Pd3SbO8 (R-3m) / r2SCAN meta-GGA / total spin mag. moment incl. SO coupling: 0.70 μB per formula unit